Calculated properties

r2SCAN + transition-state theory with a kT/h prefactor run on O vacancy in the vicinity of the a-SiO2/a-Al2O3 interface, 2.1 Å into the amorphous Al2O3 from interface 1, total charge +2, reaction: H in the O vacancy + H on a nearby anion → the vacancy + H2 (remark: one path at one site in one model; an end point may not be fully relaxed; may include a change elsewhere in the stack; not checked against measurements) finished: log10 of the zero-point-corrected reverse rate per second (at 125 °C) = -0.2, log10 of the zero-point-corrected reverse rate per second (at 400 °C) = 5.4
r2SCAN + transition-state theory with a kT/h prefactor run on oxygen vacancy close to the interface between amorphous SiO2 and (-201) β-Ga2O3, 5.1 Å into the amorphous SiO2 from interface 1, total charge 0, reaction: Si-Si + H2O → Si-OH + H-Si (remark: one path at one site in one model; an end point may not be fully relaxed; the path dips below its end; not checked against measurements) finished: log10 of the zero-point-corrected reverse rate per second (at 125 °C) = -19.4, log10 of the zero-point-corrected reverse rate per second (at 400 °C) = -6.0
r2SCAN + transition-state theory with a kT/h prefactor run on O vacancy in the vicinity of the a-SiO2/a-La2O3 interface, 1.2 Å into the amorphous SiO2 from interface 1, total charge 0, reaction: Si-Si + a free H atom → Si• + H-Si, or a bridge of H (remark: one path at one site in one model; may include a change elsewhere in the stack; not checked against measurements) finished: log10 of the zero-point-corrected reverse rate per second (at 125 °C) = -0.6, log10 of the zero-point-corrected reverse rate per second (at 400 °C) = 5.1
HISS + transition-state theory with a kT/h prefactor run on Ge DB backed by three Ge atoms near the Ge(001)/Al2O3 interface, 0.7 Å into the Ge from interface 1, the upper (001) face of Ge against Al2O3, total charge 0, reaction: Ge-H → bare Ge + H on a nearby anion (remark: one path at one site in one model; not checked against measurements) finished: log10 of the zero-point-corrected reverse rate per second (at 125 °C) = -2.5, log10 of the zero-point-corrected reverse rate per second (at 400 °C) = 4.0
RPBE + transition-state theory with a kT/h prefactor run on a Si dangling bond (backed by two Si and one O) near the interface of HfO2 on Si(001), 0.6 Å into the Si from interface 2, the lower (001) face of Si against HfO2, total charge 0, reaction: among the atoms of Si-F + H2O, a step that breaks Si-F, Hf-O, O-Hf, Hf-O and O-H and forms Si-O, O-Hf, O-H, Hf-F and Hf-O (remark: one path at one site in one model; a more direct path may be much lower; an end point may not be fully relaxed; the products have a lower arrangement; not checked against measurements) finished: log10 of the zero-point-corrected reverse rate per second (at 125 °C) = 8.0, log10 of the zero-point-corrected reverse rate per second (at 400 °C) = 10.3
HISS + transition-state theory with a kT/h prefactor run on Si dangling bond back-bonded to two N and one O near the Si2N2O/Si(001) interface, 3.4 Å into the amorphous Si2N2O from interface 2, total charge 0, reaction: Si• + HF → Si-F + H (remark: one path at one site in one model; the released atom ends up bonded, not free; an end point may not be fully relaxed; more than one step, with one saddle converged; not checked against measurements) finished: log10 of the zero-point-corrected reverse rate per second (at 125 °C) = -18.8, log10 of the zero-point-corrected reverse rate per second (at 400 °C) = -5.6
r2SCAN + transition-state theory with a kT/h prefactor run on SiO2/Si(001), Si dangling bond (backed by three Si, a centre of the Pb family) near the interface, 0.9 Å into the Si from interface 1, total charge 0, reaction: Si-H + H2O → Si-OH + H2 (remark: one path at one site in one model; not checked against measurements) finished: log10 of the zero-point-corrected reverse rate per second (at 125 °C) = -12.5, log10 of the zero-point-corrected reverse rate per second (at 400 °C) = -1.9
r2SCAN + transition-state theory with a kT/h prefactor run on Si dangling bond (Si₂O back-bonds) near the interface of SiO2 with Si0.75Ge0.25(001) strained to the Si lattice, 0.7 Å into the Si0.75Ge0.25 from interface 2, total charge 0, reaction: Si• + H2O → Si-OH + H (remark: one path at one site in one model; the bonds that change differ from those named; the released atom ends up bonded, not free; only one step of a longer route, starting from an intermediate; not checked against measurements) finished: log10 of the zero-point-corrected reverse rate per second (at 125 °C) = 0.4, log10 of the zero-point-corrected reverse rate per second (at 400 °C) = 5.7